First-principles data

hexagonal La2O3 [No. 164], (Hf(La)–Si(La)) defect complex by r2SCAN meta-GGA (remark: the host may rearrange around Hf_La–Si_La(+4); the host may rearrange around Hf_La–Si_La(+5)) => transition level above valence band (+5/+4) -0.26 eV
ordered ZnTe0.8S0.2 [No. 44], F(Te), Wyckoff 4d, x = 0, y = 0.3, z = 0.29 by r2SCAN+rVV10 with HSE06 band edges => transition level above valence band (+1/-1) 1.11 eV, transition level below conduction band (+1/-1) 0.85 eV
ordered ZnSe0.2S0.8 [No. 119], S(i) by r2SCAN with HSE06 band edges => transition level above valence band (+1/0) 0.53 eV, transition level below conduction band (+1/0) 2.51 eV, transition level above valence band (0/-2) 2.93 eV, transition level below conduction band (0/-2) 0.11 eV
half-Heusler HoPdBi, Vac(Ho) by HSE06 hybrid DFT (remark: 4f levels left out) => transition level above valence band (0/-1) 0.00 eV, transition level below conduction band (0/-1) 0.14 eV, transition level above valence band (-1/-2) 0.03 eV, transition level below conduction band (-1/-2) 0.11 eV, transition level above valence band (-2/-3) 0.07 eV, transition level below conduction band (-2/-3) 0.07 eV
clinopyroxene MgGeO3, Al(Ge) by HSE06 hybrid DFT => transition level above valence band (0/-1) 1.29 eV, transition level below conduction band (0/-1) 3.30 eV
Ca2B6O11 [No. 14], Vac(B), site multiplicity 4, Wyckoff letter e, coordinates 0.2 0.24 0.31 by HSE06 hybrid DFT (remark: further charges may be stable) => transition level above valence band (+3/+1) 0.24 eV, transition level below conduction band (+3/+1) 7.28 eV, transition level above valence band (+1/0) 2.17 eV, transition level below conduction band (+1/0) 5.35 eV, transition level above valence band (0/-1) 2.26 eV, transition level below conduction band (0/-1) 5.26 eV
ordered Mg0.4Cd0.6Te0.2S0.8 [No. 119], Vac(Mg) by DD-RSH-CAM (remark: further charges may be stable) => transition level above valence band (+2/0) 0.17 eV, transition level below conduction band (+2/0) 2.14 eV, transition level above valence band (0/-2) 0.61 eV, transition level below conduction band (0/-2) 1.70 eV
CsAgO [No. 139], F(O) by r2SCAN+rVV10 with HSE06 band edges => transition level above valence band (+1/0) 1.81 eV, transition level below conduction band (+1/0) 0.93 eV, transition level above valence band (0/-1) 1.99 eV, transition level below conduction band (0/-1) 0.76 eV
Li7TaO6 [No. 146], Ta(Li), Wyckoff position 3a (0, 0, 0) by DD-RSH-CAM => transition level above valence band (-1/-2) 7.42 eV, transition level below conduction band (-1/-2) 0.76 eV
Mg3ZnSe4 [P-43m], interstitial H by DD-RSH-CAM => transition level above valence band (+1/-1) 2.53 eV, transition level below conduction band (+1/-1) 1.58 eV
SrY2F8 [No. 12], Vac(F), 8j, frac. coords. 0.19 0.14 0.57 by HSE06 hybrid DFT (remark: further charges may be stable) => transition level above valence band (+1/0) 7.72 eV, transition level below conduction band (+1/0) 1.69 eV, transition level above valence band (0/-1) 8.23 eV, transition level below conduction band (0/-1) 1.18 eV
Ag2Ga2Te3Se [C2], Mg on Ga's site by r2SCAN+rVV10 with HSE06 band edges => transition level above valence band (0/-1) 0.03 eV, transition level below conduction band (0/-1) 1.23 eV
ordered Mg0.5Cd0.5Te [No. 156], Li(Cd) by HSE06 hybrid DFT (remark: further charges may be stable) => transition level above valence band (+1/-1) 0.22 eV, transition level below conduction band (+1/-1) 2.00 eV
Zr3O3N2 [No. 63], H(i) by DD-RSH-CAM (remark: further charges may be stable) => transition level above valence band (+1/-1) 3.41 eV, transition level below conduction band (+1/-1) 1.41 eV
LaCuOS [P4/nmm], Cu vacancy by HSE06 hybrid DFT => transition level above valence band (0/-1) 0.04 eV, transition level below conduction band (0/-1) 2.85 eV
B-Ta2O5, H(O), Wyck. 8f, x/a = 0.11, y/b = 0.45, z/c = 0.97 by DD-RSH-CAM (remark: further charges may be stable) => transition level above valence band (+1/0) 4.87 eV, transition level below conduction band (+1/0) 0.84 eV
La3YO6 [No. 148], Zr(La) by r2SCAN with HSE06 band edges => transition level above valence band (+1/0) 4.94 eV, transition level below conduction band (+1/0) 0.45 eV
rutile (TiO2), (Nb(Ti)–H(i)) defect complex by HSE06 hybrid DFT (remark: sensitive to the host's soft mode) => transition level above valence band (+2/0) 3.17 eV, transition level below conduction band (+2/0) 0.21 eV
Ba2CaTeO6 [No. 225], Vac(Te) by r2SCAN with HSE06 band edges (remark: further charges may be stable) => transition level above valence band (0/-1) 2.41 eV, transition level below conduction band (0/-1) 2.81 eV, transition level above valence band (-1/-2) 2.49 eV, transition level below conduction band (-1/-2) 2.74 eV, transition level above valence band (-5/-6) 3.75 eV, transition level below conduction band (-5/-6) 1.47 eV
Bi3(TeO6)(BO3) [No. 173], N(O), 6c position, (x, y, z) = (0.12, 0.58, 0.72) by HSE06 hybrid DFT => transition level above valence band (+3/+2) 0.65 eV, transition level below conduction band (+3/+2) 3.38 eV, transition level above valence band (+2/0) 1.00 eV, transition level below conduction band (+2/0) 3.03 eV, transition level above valence band (0/-1) 1.14 eV, transition level below conduction band (0/-1) 2.89 eV
Ge2As2Se5 [No. 164], Vac(Se), 2d (1/3, 2/3, z) with z = 0.41 by r2SCAN+rVV10 with HSE06 band edges (remark: further charges may be stable; By its imaginary polar vibration the perfect crystal would distort at 0 K, and these numbers are for the undistorted form) => transition level above valence band (+2/0) 0.21 eV, transition level below conduction band (+2/0) 0.53 eV
GaN, (Ca(Ga)–Cd(Ga)) defect complex by r2SCAN meta-GGA => transition level above valence band (+1/0) -0.17 eV, transition level above valence band (0/-1) 0.17 eV, transition level above valence band (-1/-2) 0.91 eV
zircon-type LuVO4 [No. 141], native vanadium interstitial by r2SCAN with HSE06 band edges => transition level above valence band (+2/+1) 3.33 eV, transition level below conduction band (+2/+1) 1.14 eV
BaSi7N10 [No. 7], Vac(Ba) by HSE06 hybrid DFT (remark: further charges may be stable) => transition level above valence band (-1/-2) 1.19 eV, transition level below conduction band (-1/-2) 4.09 eV